1. monoclinic barium tantalum niobium oxide (BaTaNbO6) [Cm, No. 8], +1.5% axial strain along [001] at fixed cross-section: RS-DDH calculated energy band gap 6.1 eV
2. monoclinic La4GePTe2 [P2/m, No. 10]: r²SCAN cell length a 7.690 Å, b-axis lattice constant 4.447 Å, lattice constant c 7.897 Å, density ρ 5.947 g/cm^3, nearest-neighbor distance averaged over all atoms 3.109 Å, conventional unit-cell parameter β 109.0 °
3. MnB2 [Cmmm]: PBEsol+DMFT (remark: not the ground state) maximum PM-phase persistent d-shell moment 1.883 Bohr magnetons, largest instantaneous d-shell magnetic moment 2.549 Bohr magnetons
4. YSn [P21/m]: r²SCAN density of states within about 0.4 eV of the Fermi energy 0.515 states/eV per atom
5. tetragonal intermetallic NiZnAl [P4_2/mmc, No. 131]: PBEsol ρ0λ within the basal plane 8.759 10⁻¹⁶ Ω m², c-axis resistivity–mean free path product 13.69 10⁻¹⁶ Ω m², VRH Poisson's ratio 0.279, vL (polycrystal) 5.957 km s⁻¹, transverse elastic wave velocity in the polycrystal 3.298 km s⁻¹, θD from elastic constants 447.9 K
6. tetragonal intermetallic Y2Ga [I4/mmm, No. 139]: SCAN enthalpy of formation -0.5 eV/atom
7. rhombohedral intermetallic MgRh5 [R32, No. 155], (0001) plane strained biaxially by +1.2%: HSE06 calculated energy band gap 0.0 eV
8. Ta2WMoC2 [Pm]: PBEsol (remark: without LO-TO splitting) top zone-centre optical mode 712 cm^-1
9. tetragonal intermetallic TaPd2Cu [I4/mmm, No. 139]: PET-OMat-S (machine-learned potential) C44 104.4 GPa, VRH Poisson's ratio 0.341
10. Mg2CdSnS4 [R3m], on the lattice of Mg2CdZnS4: r²SCAN (remark: without LO-TO splitting) top zone-centre optical mode 390 cm^-1
11. rhombohedral PbGeSi3 [R3m, No. 160], in the SnGeSi3 lattice: AM05 density of states within about 0.2 eV of the Fermi energy 0.126 states/eV per atom
12. cubic intermetallic Nb3Pd [Pm-3n, No. 223]: LDA incompressibility 216 GPa
13. trigonal titanium oxide (Ti6O) [P-31m, No. 162], [0001] axis strained uniaxially by +1.2%: LDA density of states within about 0.2 eV of the Fermi energy 0.758 states/eV per atom, strain energy 1.581 meV per atom, uniaxial stress (+ tensile, − compressive) 2.703 GPa
14. tetragonal intermetallic IrRh3 [I4/mmm, No. 139]: LDA enthalpy of formation 0.0 eV/atom
15. monoclinic LuBi2O4F [C2/m, No. 12]: rev-vdW-DF2 calculated energy band gap 2.3 eV
16. orthorhombic ordered Ba0.5Ca1.5SnBi [Fmmm, No. 69]: PET-OMat-S (machine-learned potential) (remark: doubtful: the cell and its end members may not have kept one structure) energy relative to the composition-weighted average of Ca2SnBi and Ba2SnBi in their P4/mmm forms 42.80 meV per atom